Calculated properties

Q: What does HSE give for SrMn₂P₂ (P3̄m1, #164) (in the CaMn₂P₂ lattice) (remark: doubtful: it relaxed to a cell whose proportions differ from the given one's by over 8%)?
A: The theoretical band gap is 0.00 eV.

Q: What does WC give for TiTa₂Si₂ (P4/mbm, #127)?
A: The theoretical band gap is 0.00 eV.

Q: What does HSE give for Pb₂SO (Pmc2₁, #26)?
A: The theoretical band gap is 1.34 eV.

In experiments on Au5Sn (R32), the band gap is 0 eV (a metal, no gap).
Q: What does HSE give for Au₅Sn (C2, #5)?
A: The theoretical band gap is 0.00 eV.

Task: estimate the HSE result for MgTiGa2 (P4/mmm) (+1.6% uniaxial strain along [001], other dimensions held).
Answer: theoretical band gap 0.00 eV

Task: estimate the HSE result for Cu₇Si (Fm3̄m, #225) (+1% axial strain along [110] at fixed cross-section).
Answer: theoretical band gap 0.00 eV

Q: What does HSE give for NaIn₃P₂Te₂ (P4̄m2, #115) (-3% equibiaxial strain in (001), other strain components zero)?
A: The theoretical band gap is 1.26 eV.

Task: estimate the HSE result for Y3N2 (R-3m) (on the lattice of Sc3N2).
Answer: theoretical band gap 0.00 eV

Q: What does WC give for Cd₆HfO₈ (Fm3̄m, #225) (remark: doubtful: the gap is so narrow that the bands may be crossed or inverted)?
A: The theoretical band gap is 0.10 eV.

Q: What does r²SCAN give for NaBa₂TaO₅ (Immm, #71)?
A: The theoretical band gap is 3.52 eV.

Task: estimate the GGA-PBEsol result for MgScCu (Cmcm, #63) (in the MgScPt lattice).
Answer: theoretical band gap 0.00 eV

Q: What does HSEsol give for Ta₁₀AgAu (C2/m, #12)?
A: The theoretical band gap is 0.00 eV.